{"compound": "HfB2O5", "space_group": "P4/nbm, No. 125", "method": "r2SCAN", "net magnetization [μB/atom]": 0.00}
{"compound": "PaSe2Br", "space_group": "P21/m", "method": "optB86b-vdW", "net magnetization [μB/atom]": 0.00}
{"compound": "Li2PdF6", "space_group": "P4_2/mnm, No. 136", "method": "r2SCAN+rVV10", "net magnetization [μB/atom]": 0.00}
{"compound": "SrPdPb2Bi", "space_group": "I4mm, No. 107", "method": "r2SCAN", "net magnetization [μB/atom]": 0.00}
{"compound": "KLi2MnF6", "space_group": "P-1, No. 2", "method": "r2SCAN+U", "remark": "the magnetic order is undecided", "net magnetization [μB/atom]": 0.40}
{"compound": "Ra2SrMoO6", "space_group": "C2/m, No. 12", "method": "PBEsol", "net magnetization [μB/atom]": 0.00}
{"compound": "K2SnTe5", "space_group": "I4/mcm, No. 140", "method": "r2SCAN+rVV10", "net magnetization [μB/atom]": 0.00}
{"compound": "W3O2Cl14", "space_group": "P-1, No. 2", "method": "r2SCAN+D4", "net magnetization [μB/atom]": 0.00}